Calculated properties

## cubic GdNi2 (space group Fd-3m, no. 227), Ca substitutional on Gd, 25% Ca substitution
DFT (r2SCAN) results
density of electronic states g(E) within roughly 0.4 eV on either side of the Fermi level: 0.704 states/eV per atom
spin polarization near the Fermi level: 20.69 %
total magnetic moment per cell: 20.98 Bohr magnetons
max. atomic spin moment ms: 7.195 Bohr magnetons